Calculated properties

Crystal  Space group  Theory  Result
Mg2CdZnS4  P1  r2SCAN meta-GGA  hole effective mass (harmonic mean over directions) 0.548 mₑ; relative energy vs. R3m ordering -11.22 meV per atom
scandium niobate  Cmmm  HLE16  hole effective mass (harmonic mean over directions) 2.720 mₑ